Calculated properties

At the PET-MAD-S 1.6+D3(BJ) (machine-learned potential) level, trigonal ordered InTe0.5Se0.25S0.25 [P3m1, No. 156] shows an elastic constant C44 of 8.81 GPa.
According to revPBE, a freestanding sheet of TaWTe4 (+1% biaxial strain in its plane) has a density of states N(E) averaged over approximately EF ± 0.2 eV of 0.630 states/eV per atom.
At the DFT-PBE level, monoclinic ordered Ta1.5Nb0.5O5 [Pm, No. 6] (-1.2% biaxial strain in the (001) plane) shows a reciprocal of the direction-averaged inverse hole effective mass of 1.941 m0.
At the DFT-PBE level, CoZrP2 [P4/nmm] (+2% uniaxial strain along [001]) shows a density of states N(E) averaged over approximately EF ± 0.2 eV of 0.610 states/eV per atom, a total energy per atom referenced to zero strain of 3.605 meV atom⁻¹ and a σ_uniaxial (tensile > 0) of 4.147 GPa.
According to DFT-PBEsol, Pb2MgSSe2 [Immm] (+3% biaxial strain in the (010) plane, other dimensions held) has a total energy per atom referenced to zero strain of 20.05 meV atom⁻¹ and a mean in-plane stress σ∥ (positive = tensile) of 3.954 GPa.
As measured, TiC (Fm-3m) has a bulk modulus of 242 GPa (rock-salt). According to DFT-PBEsol, rock salt titanium monocarbide has an incompressibility of 270 GPa.
According to DFT (LDA), GaAlN2 [P3m1] has a V/N of 10.9 Å3/atom.
According to DFT-PBE, cubic Na3BiSe3 [P2_13, No. 198] has a reciprocal of the direction-averaged inverse hole effective mass of 1.653 m0.
At the optB86b-vdW level, trigonal ordered W0.5Mo0.5SSe [P3m1, No. 156] (+1.5% biaxial strain in the (0001) plane) (remark: doubtful: it includes the strain energy of another functional's geometry) shows a total energy per atom referenced to zero strain of 0.280 meV atom⁻¹.
At the DFT-PBE level, orthorhombic TaW2 [Fmmm, No. 69] shows an a of 3.216 Å, a unit-cell parameter b of 4.574 Å, a lattice parameter c of 13.63 Å, a crystallographic density Dx of 18.18 g/cc, an average nearest-neighbour interatomic distance of 2.750 Å and a minimum first-shell distance around W of 2.728 Å.
According to DFT (LDA), MgCd3Se2Te2 [P3m1] has a calculated Eg (direct) of 0.232 eV.
According to DFT-PBEsol, monoclinic ZrTi2PdSi4 [Pm, No. 6] (+3% uniaxial strain along [010]) has a total energy per atom referenced to zero strain of 6.125 meV atom⁻¹ and a σ_uniaxial (tensile > 0) of 4.236 GPa.
According to PET-OMat-S (machine-learned potential), orthorhombic MnCoPtNi [Pmmm, No. 47] (+1.5% biaxial strain in the (001) plane) has a V/N of 12.7 Å3/atom.
According to DFT (LDA), orthorhombic Cu2GeSe3 [Imm2] (+0.5% biaxial strain in the (001) plane) has a density of states N(E) averaged over approximately EF ± 0.2 eV of 0.168 states/eV per atom, a total energy per atom referenced to zero strain of 0.223 meV atom⁻¹ and a mean in-plane stress σ∥ (positive = tensile) of 0.332 GPa.
According to optB88-vdW, trigonal CdZn5S3Se3 [P3m1, No. 156] has an electron band mass of 0.11 m0.
According to DFT-PBEsol, orthorhombic GaAlNAs [Pmc2_1, No. 26] has a V/N of 16.0 Å3/atom.
At the vdW-DF-cx level, rhombohedral GeBi2Sb2I2 [R-3m, No. 166] (remark: doubtful: the gap is so narrow that the bands may be inverted) shows a reciprocal of the direction-averaged inverse hole effective mass of 0.040 m0.
According to DFT-PBEsol, rhombohedral ordered Sc0.5Ga0.5N [R-3m, No. 166] (-1% biaxial strain in the (0001) plane) has an a of 3.074 Å, a lattice parameter c of 14.82 Å, a crystallographic density Dx of 5.859 g/cc, an average nearest-neighbour interatomic distance of 2.149 Å, a minimum first-shell distance around Sc of 2.190 Å and a maximum distance from Sc to its first-shell neighbors of 2.190 Å.
According to DFT-PBE, monoclinic ordered Hg0.125Zn0.875Se0.5S0.5 [Pm, No. 6] (+2% biaxial strain in the (001) plane, other dimensions held) has a calculated band gap of 0.93 eV.
At the SevenNet-0 (machine-learned potential) level, monoclinic ordered Zr0.25Hf0.75O2 [P2/m, No. 10] (remark: without LO-TO splitting) shows a maximum zone-center phonon frequency (no LO-TO splitting) of 733 1/cm.
At the DFT-PBE level, orthorhombic ZrVBi3Sb [Pnnm, No. 58] shows a largest atomic spin magnetic moment of 1.340 μ_B.
At the DFT-PBE level, monoclinic ordered K0.5Li0.5Ta0.5Nb0.5O3 [C2, No. 5] (on the lattice of LiAgTaNbO6) (remark: doubtful) shows an electron band mass of 3.76 m0.
According to AM05, Ta2O5 [Pbam] (remark: doubtful: it includes the strain energy of another functional's geometry) has a total-energy difference E − E_Pmm2 of 26.91 meV atom⁻¹.
At the DFT-r2SCAN level, Ta2NbWC4 [P-6m2] (-2% biaxial strain in the (0001) plane) shows a (0001) out-of-plane strain of 0.744 %.